Computed values

1. gallium zinc oxide (amorphous, 1 Ga per 2 Zn), Zn atom (with a share of the trapped electrons; neighbours O at 1.98, 2.12 and 2.34 Å; nearest metal Zn at 2.40 Å; 3.78 Å from the defect) at interstitial H (charge -1; as a hydroxyl; nearest metals Ga at 2.4 Å, Ga at 2.5 Å, Zn at 2.8 Å, Ga at 2.8 Å and Zn at 3.3 Å): r2SCAN (remark: such values missed their lab check; a learned potential made the glass; it may ionize in a larger cell; metals trap two of the electrons, and in HSE06 such forms are almost never as stable as charge +1; includes a lasting rearrangement of the glass) QCC C_Q for Zn-67 -30.1 MHz, electric-field-gradient (EFG) asymmetry η 0.67
2. amorphous Ga-Zn oxide (Ga:Zn = 1:5), Zn atom (bonded to 4 O at 1.88 to 2.27 Å), defect-free, quenched sample 5: HSE06 on r²SCAN geometries (remark: such values missed their lab check; a learned potential made the glass) QCC C_Q for Zn-67 27.2 MHz
3. a-In–Ga–Zn–O with cation ratio In:Ga:Zn = 1:3:6, Zn atom (bonded to 4 O; 3.64 Å from the defect) at interstitial H (charge -1; as a hydroxyl; nearest metals Ga at 2.5 Å, Zn at 2.5 Å, In at 3.0 Å, In at 3.0 Å and Ga at 3.0 Å): r2SCAN (remark: such values missed their lab check; a learned potential made the glass; it may ionize in a larger cell; metals trap two of the electrons, and in HSE06 such forms are almost never as stable as charge +1; the sign means little, as η is near 1) QCC C_Q for Zn-67 -12.7 MHz, electric-field-gradient (EFG) asymmetry η 0.91
4. amorphous In-Zn oxide (In:Zn = 1:5), Zn atom (bonded to 4 O; 3.58 Å from the defect) at interstitial H (charge -1; as H on metal; nearest metals Zn at 1.7 Å, In at 1.9 Å, In at 2.8 Å, Zn at 2.8 Å and Zn at 2.9 Å): HSE06 on r²SCAN geometries (remark: such values missed their lab check; a learned potential made the glass; usually not the lowest form at this charge) QCC C_Q for Zn-67 12.9 MHz
5. gallium zinc oxide (amorphous, 5 Ga per 1 Zn), Zn atom (bonded to 4 O at 1.92 to 2.06 Å), melt-quench model no. 3, without defects: r2SCAN (remark: such values missed their lab check; a learned potential made the glass) QCC C_Q for Zn-67 -13.1 MHz, electric-field-gradient (EFG) asymmetry η 0.66
6. gallium zinc oxide (amorphous, 1 Ga per 1 Zn), Zn atom (bonded to 4 O at 1.85 to 2.14 Å), melt-quench model no. 7, without defects: r2SCAN (remark: such values missed their lab check; a learned potential made the glass) QCC C_Q for Zn-67 37.4 MHz, electric-field-gradient (EFG) asymmetry η 0.51
7. indium zinc oxide (amorphous, 1 In per 1 Zn), Zn atom (bonded to 4 O; 3.78 Å from the defect) at an O vacancy (charge 0; the missing O was bonded to 1 In and 3 Zn; nearest metals In at 1.9 Å, Zn at 2.0 Å, Zn at 2.3 Å, Zn at 2.4 Å and In at 2.9 Å): HSE06 on r²SCAN geometries (remark: such values missed their lab check; a learned potential made the glass; it may ionize in a larger cell) QCC C_Q for Zn-67 -32.4 MHz
8. a-In–Ga–Zn–O with cation ratio In:Ga:Zn = 1:3:2, Zn atom (bonded to 4 O; 3.92 Å from the defect) at an O vacancy holding two H (charge 0; as two H on metals; the missing O was bonded to 1 Ga and 3 Zn; nearest metals Zn at 1.7 Å, Zn at 2.0 Å, Ga at 2.3 Å, Zn at 2.9 Å and Ga at 3.2 Å): HSE06 on r²SCAN geometries (remark: such values missed their lab check; a learned potential made the glass) QCC C_Q for Zn-67 32.4 MHz
9. a-InGaZnO4 obtained at a quenching rate of 3 K ps⁻¹, Zn atom (bonded to 4 O; 3.24 Å from the defect) at an O vacancy holding one H (charge -1; as H on metal; the missing O was bonded to 3 Ga; nearest metals Ga at 1.7 Å, Ga at 2.0 Å, Ga at 2.2 Å, Ga at 3.0 Å and Zn at 3.3 Å): LAK on r²SCAN geometries (remark: such values missed their lab check; a learned potential made the glass; metals trap two of the electrons, and in HSE06 such forms are almost never as stable as charge +1) QCC C_Q for Zn-67 15.2 MHz
10. a-In–Ga–Zn–O with cation ratio In:Ga:Zn = 1:4:1, Zn atom (bonded to 5 O; 2.64 Å from the defect) at interstitial H (charge +1; as a hydroxyl; nearest metals Ga at 2.3 Å, Ga at 2.4 Å, Zn at 2.5 Å, Zn at 2.6 Å and Ga at 3.1 Å): LAK on r²SCAN geometries (remark: such values missed their lab check; a learned potential made the glass) QCC C_Q for Zn-67 10.2 MHz
11. amorphous In-Zn oxide (In:Zn = 1:3), Zn atom (bonded to 4 O; 3.55 Å from the defect) at an O vacancy holding two H (charge +2; as one H on metal and a hydroxyl; the missing O was bonded to 3 In and 1 Zn; nearest metals Zn at 1.7 Å, In at 2.0 Å, In at 2.6 Å, In at 3.0 Å and In at 3.6 Å): LAK on r²SCAN geometries (remark: such values missed their lab check; a learned potential made the glass; the sign means little, as η is near 1) QCC C_Q for Zn-67 21.6 MHz
12. gallium zinc oxide (amorphous, 2 Ga per 1 Zn), Zn atom (bonded to 4 O; 3.88 Å from the defect) at an O vacancy with one H 2.5 Å away (charge -1; as H on metal; the missing O was bonded to 2 Ga and 2 Zn; the metals nearest to the vacant site are Zn at 1.6 Å, Ga at 2.1 Å, Ga at 2.2 Å, Zn at 2.4 Å and Ga at 3.6 Å): LAK on r²SCAN geometries (remark: such values missed their lab check; a learned potential made the glass; metals trap two of the electrons) QCC C_Q for Zn-67 -21.0 MHz
13. indium zinc oxide (amorphous, 2 In per 1 Zn), Zn atom (bonded to 4 O; 4.00 Å from the defect) at an O vacancy holding one H (charge +1; as H on metal; the missing O was bonded to 4 In; nearest metals In at 2.1 Å, In at 2.2 Å, In at 2.4 Å, In at 2.8 Å and Zn at 3.7 Å): HSE06 on r²SCAN geometries (remark: such values missed their lab check; a learned potential made the glass; the structure isn't a minimum in HSE06) QCC C_Q for Zn-67 21.8 MHz
14. a-In–Ga–Zn–O with cation ratio In:Ga:Zn = 1:2:1, Zn atom (bonded to 5 O at 1.98 to 2.16 Å), melt-quench model no. 5, without defects: HSE06 on r²SCAN geometries (remark: such values missed their lab check; a learned potential made the glass) QCC C_Q for Zn-67 -13.4 MHz
15. amorphous In-Ga-Zn oxide (In:Ga:Zn = 3:2:1), Zn atom (bonded to 4 O; 2.96 Å from the defect) at interstitial H (charge -1; as H on metal; nearest metals In at 1.8 Å, Ga at 2.4 Å, Ga at 2.9 Å, In at 2.9 Å and Zn at 3.0 Å): r2SCAN (remark: such values missed their lab check; a learned potential made the glass; usually not the lowest form at this charge) QCC C_Q for Zn-67 22.9 MHz, electric-field-gradient (EFG) asymmetry η 0.67
16. a-In–Ga–Zn–O with cation ratio In:Ga:Zn = 1:1:2, Zn atom (bonded to 4 O; 4.00 Å from the defect) at an O vacancy holding two H (charge +2; as one H on metal and a hydroxyl; the missing O was bonded to 2 In and 2 Zn; nearest metals Zn at 1.9 Å, In at 2.2 Å, In at 2.5 Å, Zn at 2.6 Å and Ga at 3.3 Å): LAK on r²SCAN geometries (remark: such values missed their lab check; a learned potential made the glass) QCC C_Q for Zn-67 46.4 MHz
17. amorphous In-Ga-Zn oxide (In:Ga:Zn = 1:1:4), Zn atom (bonded to 5 O; to 4 O without the defect; 2.73 Å from the defect) at interstitial H (charge -1; as a hydroxyl; nearest metals Zn at 2.5 Å, Zn at 2.5 Å, In at 2.7 Å, Zn at 2.7 Å and Zn at 2.8 Å): LAK on r²SCAN geometries (remark: such values missed their lab check; a learned potential made the glass; metals trap two of the electrons, and in HSE06 such forms are almost never as stable as charge +1; includes a lasting rearrangement of the glass) QCC C_Q for Zn-67 18.3 MHz
18. indium zinc oxide (amorphous, 1 In per 2 Zn), Zn atom (neighbours O at 1.99, 1.99, 1.99 and 2.07 Å; H at 1.78 Å; nearest metal Zn at 2.93 Å; 1.78 Å from the defect) at an O vacancy with one H 2.9 Å away (charge -1; as H on metal; the missing O was bonded to 1 In and 3 Zn; the metals nearest to the vacant site are Zn at 1.5 Å, Zn at 1.6 Å, Zn at 1.9 Å, In at 2.7 Å and In at 2.9 Å): HSE06 on r²SCAN geometries (remark: such values missed their lab check; a learned potential made the glass; metals trap two of the electrons, and in HSE06 such forms are almost never as stable as charge +1) QCC C_Q for Zn-67 -12.0 MHz, electric-field-gradient (EFG) asymmetry η 0.83